crystal & case & theory & transition level ε(+/0) measured from the VBM [eV] & transition level ε(+/0) measured down from the CBM [eV] & transition level ε(0/-) measured from the VBM [eV] & transition level ε(0/-) measured down from the CBM [eV] \\
\hline
YAG (YAG) & Ti_{Al} defect, site 16a at 0 0 0 & r2SCAN with HSE06 band edges & 4.53 & 1.73 & 6.03 & 0.23 \\